Simulation summary

Pm-3m SrMg(110) on P4mm PbTiO3(100)
functional: r²SCAN+rVV10
closest atomic contact across the interface: 2.03 Å
interfacial dipole energy: -0.51 eV

GaAs (001)/ZrN interface
functional: r²SCAN
specific interfacial energy: 1.37 J/m²

Mg on GaN(000-1)
functional: r²SCAN
specific interfacial energy: -1.03 J/m²

Pnma SrCaSn(101) on Cmce Ta3I7(110)
functional: r²SCAN+rVV10 with HSE06 band edges
valence band offset of SrCaSn with respect to Ta<sub>3</sub>I<sub>7</sub>: 0.49 eV
conduction band offset of SrCaSn with respect to Ta<sub>3</sub>I<sub>7</sub>: -0.14 eV

film of ScYO<sub>3</sub> on 1L WSe<sub>2</sub>
functional: dielectric-dependent PBE0
remark: a learned potential made the glass; this method failed its lab check
calculated insulator band gap: 5.879 eV

interfacial antimony impurity on silicon lattice sites, ZrSi(001) on Si(111), 0.49×10¹⁴ per cm²
functional: r²SCAN
remark: the contact is strongly strained; an idealized interface; this method failed its lab check
interfacial segregation energy (Si bulk reference): -0.98 eV
segregation energy from bulk ZrSi: -1.59 eV

P4/nmm AgLaOS(001) on Fd-3m ZnGa2O4(100)
functional: r²SCAN+rVV10
closest atomic contact across the interface: 2.28 Å
interfacial dipole energy: -0.58 eV

4H-SiC (000-1)/ScB<sub>12</sub> interface
functional: r²SCAN
specific interfacial energy: 1.42 J/m²

Al<sub>0.3125</sub>Ga<sub>0.6875</sub>N/In<sub>0.125</sub>Ga<sub>0.875</sub>N heterojunction grown on GaN(0001)
functional: HSE06 + SOC
conduction band offset of In<sub>0.125</sub>Ga<sub>0.875</sub>N with respect to Al<sub>0.3125</sub>Ga<sub>0.6875</sub>N: -0.711 eV
calculated band gap of Al<sub>0.3125</sub>Ga<sub>0.6875</sub>N: 3.795 eV
calculated band gap of In<sub>0.125</sub>Ga<sub>0.875</sub>N: 2.746 eV

ZrO<sub>2</sub> covered by largely disordered Al<sub>3</sub>Ni, with 2 O/nm² at the interface
functional: r²SCAN
remark: a learned potential made the glass; this method failed its lab check
metal gate effective work function: 3.776 eV

crystalline Hf3V on amorphous Al2O3 with 4.5 O/nm² between them
functional: r²SCAN with HSE06 band edges
remark: a learned potential made the glass; doubtful
Schottky barrier to the valence band: 5.137 eV

I4/mmm Ca4P2O(101) on R-3 Te4O9(0001)
functional: r²SCAN+rVV10 with HSE06 band edges
valence band offset of Ca<sub>4</sub>P<sub>2</sub>O with respect to Te<sub>4</sub>O<sub>9</sub>: 1.92 eV
conduction band offset of Ca<sub>4</sub>P<sub>2</sub>O with respect to Te<sub>4</sub>O<sub>9</sub>: 0.34 eV